With DFT-HSE06, we obtain for monoclinic LiLa$_2$RuO$_6$ (space group C2/m) (-1.2% biaxial strain in the (001) plane) a total magnetic moment per atom of 0.30 μ_B/atom.

Calculations on trigonal Co$_6$IrGe$_4$ (space group P3m1) with MVS yield a total magnetic moment per atom of 0.62 μ_B/atom.

Calculations on monoclinic copper(III) fluoride (space group C2/m) (+4.5% shear strain between [010] and [001]) with rSCAN yield a total magnetic moment per atom of 0.50 μ_B/atom.

With DFT (LDA), we obtain for tetragonal MnCu$_2$Ga (space group P4/mmm) (remark: not the ground state; doubtful: it relaxed to a cell whose proportions differ from the given one's by over 8%) a total magnetic moment per atom of 0.52 μ_B/atom.

Calculations on trigonal CoNiCu (space group P3m1) with DFT-r2SCAN yield a total magnetic moment per atom of 0.81 μ_B/atom.

With DFT (LDA), we obtain for tetragonal MoCo$_2$Pt (space group I4/mmm) (at 5 GPa) a total magnetic moment per atom of 0.00 μ_B/atom.

Calculations on rhombohedral CuNiO$_2$ (space group R$\bar{3}$m) with DFT-HSE06 yield a total magnetic moment per atom of 0.25 μ_B/atom.

Calculations on tetragonal Fe$_5$Pt$_4$Ni (space group P4/mmm) with BEEF-vdW yield a total magnetic moment per atom of 1.62 μ_B/atom.

With TASK, we obtain for monoclinic MoPt$_2$S$_4$Te$_2$ (space group C2/m) a total magnetic moment per atom of 0.22 μ_B/atom.

With r2SCAN+SOC, we obtain for tetragonal FeAu (space group P4/mmm) a total magnetic moment per atom of 1.55 μ_B/atom.

Calculations on VCo5Al2 (space group R-3m) with DFT-r2SCAN (remark: doubtful) yield a total magnetic moment per atom of 0.86 μ_B/atom.

With HSE12, we obtain for orthorhombic Li$_2$InNiF$_8$ (space group Cmmm) (at 9 GPa) a total magnetic moment per atom of 0.08 μ_B/atom.

Calculations on rhombohedral TiVMo$_2$O$_6$ (space group R3) (-2% uniaxial strain along [0001]) with DFT-r2SCAN (remark: doubtful) yield a total magnetic moment per atom of 0.40 μ_B/atom.

With DFT-HSE06, we obtain for trigonal VW$_3$S$_4$Te$_4$ (space group P3m1) a total magnetic moment per atom of 0.15 μ_B/atom.

Calculations on tetragonal TaCrIr$_6$ (space group P4/mmm) with WC yield a total magnetic moment per atom of 0.16 μ_B/atom.

Calculations on NiRe2O8 (space group P-3) (spins up-up-down) with HSE12s yield a total magnetic moment per atom of 0.06 μ_B/atom.

Calculations on tetragonal Nb$_3$MnFe$_2$ (space group P4/mmm) with optB88-vdW (remark: doubtful) yield a total magnetic moment per atom of 0.31 μ_B/atom.

Calculations on monoclinic NbZrV$_2$Se$_8$ (space group P2/m) (at 1 GPa) with r2SCAN+D3(BJ) yield a total magnetic moment per atom of 0.20 μ_B/atom.

Calculations on Mo5CoPd3Pt (space group Pmm2) with DFT-HSE06 yield a total magnetic moment per atom of 0.14 μ_B/atom.

Calculations on cubic CaV$_2$O$_4$ (space group Fd$\bar{3}$m) with DFT-PBEsol yield a total magnetic moment per atom of 0.57 μ_B/atom.

Calculations on monoclinic Sr$_2$UCu$_2$S$_5$ (space group C2/m) (+4.5% shear strain between [001] and [010]) with DFT-r2SCAN yield a total magnetic moment per atom of 0.20 μ_B/atom.

Calculations on IrMn7 (space group Fm-3m) (-1% uniaxial strain along [001]) with DFT-PBEsol (remark: doubtful) yield a total magnetic moment per atom of 0.00 μ_B/atom.

Calculations on tetragonal Pt$_4$CoNi (space group P4/nmm) with DFT-HSE06 yield a total magnetic moment per atom of 0.75 μ_B/atom.

With WC, we obtain for trigonal Ba₂EuSb₂ (space group P3̄m1) a total magnetic moment per atom of 1.40 μ_B/atom.